DFT results

r²SCAN predicts that the (010) face of PbSr (Cmcm) (film 12.4 angstroms in thickness) (remark: doubtful: it includes the strain energy of another functional's geometry) has a γ_surf of 0.4 J m⁻².
MACE-MPA-0+D3(BJ) (machine-learned potential) gives the (11-20) face of TiSiC2 (P3m1) (film 8.1 angstroms in thickness) a γ_surf of 2.4 J m⁻².